At the GGA-PBEsol level, Gd2 Mg3 Ni2 (space group No. 65) shows a lowest optical phonon at the zone centre (negative if imaginary) of 65.27 cm⁻¹.

At the PET-MAD-S 1.6 (machine-learned potential) level, Cd3Zn2SeTe4 (space group R3m) shows a lowest optical phonon at the zone centre (negative if imaginary) of 23.90 cm⁻¹.

According to MACE-MPA-0 (machine-learned potential), Al4 Mn1 Pt2 (space group No. 166) has a lowest optical phonon at the zone centre (negative if imaginary) of 73.84 cm⁻¹.

At the MACE-MPA-0 (machine-learned potential) level, Al1 Ge2 V8 (space group No. 12) shows a lowest optical phonon at the zone centre (negative if imaginary) of 112.2 cm⁻¹.

According to MACE-MPA-0 (machine-learned potential), WMoSi2C4 (space group P3m1) has a lowest optical phonon at the zone centre (negative if imaginary) of -64.94 cm⁻¹.

According to PET-OMat-S (machine-learned potential), Nb1 Ni1 P1 Zr1 (space group No. 11) has a lowest optical phonon at the zone centre (negative if imaginary) of 115.0 cm⁻¹.

At the PET-OMAD-S (machine-learned potential) level, TaWMo2 (space group Immm) shows a lowest optical phonon at the zone centre (negative if imaginary) of 151.5 cm⁻¹.

At the MACE-MPA-0 (machine-learned potential) level, Fe1 Ga1 Zr4 (space group No. 124) shows a lowest optical phonon at the zone centre (negative if imaginary) of 73.70 cm⁻¹.

At the GGA-PBEsol level, As1 Ba1 Sb1 (space group No. 156) shows a lowest optical phonon at the zone centre (negative if imaginary) of 78.58 cm⁻¹.

According to GGA-PBEsol, Fe7 V6 (space group No. 166) (remark: doubtful) has a lowest optical phonon at the zone centre (negative if imaginary) of 118.1 cm⁻¹.

According to PET-OMat-S (machine-learned potential), Pd4 Rh1 (space group No. 166) has a lowest optical phonon at the zone centre (negative if imaginary) of 50.02 cm⁻¹.

At the EAM (force field) level, Cu1 Ta5 (space group No. 12) (remark: doubtful: it relaxed to a cell whose proportions differ from the given one's by over 8%) shows a lowest optical phonon at the zone centre (negative if imaginary) of 62.67 cm⁻¹.

According to PET-OMat-S (machine-learned potential), Ba1 In2 Pt1 Rh1 (space group No. 129) has a lowest optical phonon at the zone centre (negative if imaginary) of 37.86 cm⁻¹.

At the GGA-PBEsol level, C3 Hf3 N2 Nb2 (space group No. 139) shows a lowest optical phonon at the zone centre (negative if imaginary) of 97.59 cm⁻¹.

According to PET-OMAD-S (machine-learned potential), Cu2 S1 Te1 (space group No. 122) has a lowest optical phonon at the zone centre (negative if imaginary) of 56.38 cm⁻¹.

According to PET-MAD-S 1.6+D3(BJ) (machine-learned potential), SbAt3 (space group R-3) has a lowest optical phonon at the zone centre (negative if imaginary) of 31.29 cm⁻¹.

According to SevenNet-0 (machine-learned potential), Ag1 Pd2 Zn6 (space group No. 189) has a lowest optical phonon at the zone centre (negative if imaginary) of 19.78 cm⁻¹.

According to MACE-MPA-0 (machine-learned potential), Sr2Ga3 (space group Cmcm) has a lowest optical phonon at the zone centre (negative if imaginary) of 47.51 cm⁻¹.

According to r²SCAN, Ga1 Mn1 Ni3 (space group No. 15) (remark: doubtful) has a lowest optical phonon at the zone centre (negative if imaginary) of 80.48 cm⁻¹.

At the PET-OMat-S (machine-learned potential) level, Co5 Ge3 (space group No. 193) shows a lowest optical phonon at the zone centre (negative if imaginary) of 46.80 cm⁻¹.

At the PET-OMat-S (machine-learned potential) level, Ag1 Au3 In5 (space group No. 119) shows a lowest optical phonon at the zone centre (negative if imaginary) of 32.40 cm⁻¹.

According to MACE-MPA-0 (machine-learned potential), Mg1 Pd4 Pt1 (space group No. 65) has a lowest optical phonon at the zone centre (negative if imaginary) of 96.49 cm⁻¹.

At the MACE-MPA-0 (machine-learned potential) level, Al1 Li1 Mo1 Os1 (space group No. 216) shows a lowest optical phonon at the zone centre (negative if imaginary) of 142.2 cm⁻¹.

According to GGA-PBEsol, RuIr2Co2 (space group R-3m) has a lowest optical phonon at the zone centre (negative if imaginary) of 82.79 cm⁻¹.

At the PET-OMat-S+D3(BJ) (machine-learned potential) level, As1 Cl1 Se1 (space group No. 12) shows a lowest optical phonon at the zone centre (negative if imaginary) of 63.60 cm⁻¹.

At the GGA-PBEsol level, Mg4 Pt1 Si2 (space group No. 166) shows a lowest optical phonon at the zone centre (negative if imaginary) of 100.6 cm⁻¹.

At the MACE-MPA-0 (machine-learned potential) level, Zr3Ta2C5 (space group C2/m) shows a lowest optical phonon at the zone centre (negative if imaginary) of 110.5 cm⁻¹.

At the GGA-PBEsol level, Zr6In2N (space group Fm-3m) shows a lowest optical phonon at the zone centre (negative if imaginary) of 76.65 cm⁻¹.

At the GGA-PBEsol level, SrCaCr2O8 (space group I-4m2) shows a lowest optical phonon at the zone centre (negative if imaginary) of 51.37 cm⁻¹.

According to GGA-PBEsol, In2Al2AsSb3 (space group P1) has a lowest optical phonon at the zone centre (negative if imaginary) of 33.68 cm⁻¹.

According to GGA-PBEsol, C3 Fe1 La3 (space group No. 63) has a lowest optical phonon at the zone centre (negative if imaginary) of 65.82 cm⁻¹.

At the EAM (force field) level, Ta2PdAl3 (space group P63/mmc) (remark: doubtful: it relaxed to a cell whose proportions differ from the given one's by over 8%) shows a lowest optical phonon at the zone centre (negative if imaginary) of -64.35 cm⁻¹.